[r²SCAN+rVV10] C6H16F6N2OTi in P-1: hole mass (at 10° from a) = 47 m_e
[r²SCAN+U] Ta2MoO6 in P-31m: hole mass (in the ab plane) = 1.2 m_e, hole mass (along c) = 1.3 m_e
[r²SCAN+rVV10] C3H8N4O2 in P21/c: hole mass (at 28° from [101]) = 2.5 m_e, hole mass (at 18° from [10−1]) = 3.5 m_e, hole mass (along b) = 26 m_e
[r²SCAN+rVV10] CsPbPS4 in Pnma: hole mass (along b) = 1.9 m_e, hole mass (along c) = 3.5 m_e, hole mass (along a) = 28 m_e
[r²SCAN+rVV10] C9H13NO3 in P21: hole mass (at 2° from c) = 9.7 m_e, hole mass (along b) = 22 m_e
[DFT-r2SCAN] KTl(BH4)2 in R-3m: hole mass (in the ab plane) = 1.2 m_e, hole mass (along c) = 0.79 m_e
[DFT-r2SCAN] Ag2Nb4O11 in R-3c: hole mass (in the ab plane) = 6.6 m_e, hole mass (along c) = 2.2 m_e
[DFT-r2SCAN] KCa3SbO6 in R-3c: hole mass (in the ab plane) = 3.5 m_e, hole mass (along c) = 6.8 m_e
[DFT-r2SCAN] K2Pu2O7 in C2/c: hole mass (at 8° from [10−1]) = 1.8 m_e, hole mass (at 26° from [101]) = 4.2 m_e, hole mass (along b) = 6.1 m_e
[r²SCAN+U] BaMnV2O8 in P-3: hole mass (in the ab plane) = 7.1 m_e, hole mass (along c) = 3.3 m_e
[r²SCAN+rVV10] alpha-NaFeO2-type KBiSe2: hole mass (in the ab plane) = 1.0 m_e, hole mass (along c) = 14 m_e
[r²SCAN+U+rVV10] CdMn5Cl12 in C2/m: hole mass (along b) = 2.0 m_e, hole mass (along a) = 2.0 m_e
[r²SCAN+rVV10] C8H12N6NiO6 in P21/c: hole mass (at 4° from [101]) = 20 m_e
[DFT-r2SCAN] Fr2HfTe3O12 in R-3m: hole mass (in the ab plane) = 5.9 m_e, hole mass (along c) = 1.4 m_e
[r²SCAN+U] Ca3V2Si3O12 in P-1: hole mass (at 10° from a) = 5.6 m_e, hole mass (at 9° from the normal to the ab plane) = 9.3 m_e, hole mass (at 14° from b) = 11 m_e
[r²SCAN+rVV10] Te3Br in P-1: hole mass (at 11° from a) = 0.19 m_e, hole mass (at 19° from the normal to the ac plane) = 0.50 m_e, hole mass (at 6° from the normal to the ab plane) = 1.3 m_e